RuCu [R-3m] / DFT (PBEsol) / DOS within ~0.2 eV of EF 1.117 states/eV per atom / mean Fermi velocity ⟨vF⟩ 4.009 10⁵ m/s